Computed values

formula & case & functional & remark & Gibbs energy barrier at 25 °C (largest rise from the reactants or any minimum reached first) [kJ/mol] & log10 of the Eyring rate per bond in s⁻¹ (25 °C, 1 mol/L of preassociated etchant) \\
\hline
the aqueous oxidation of the Si-H bond of SiH-H on an edge of a ten-atom cage cut from silicon and capped with H, as on a (100) face (a cluster model of silicon) by H2O2 with NH3 & 3 further explicit waters, etchant at 1 mol/L, its parts already together, multistep oxidation & r2SCAN-D4/SMD//B3LYP-D4 & this method missed its lab check & 60.5 & 2.2 \\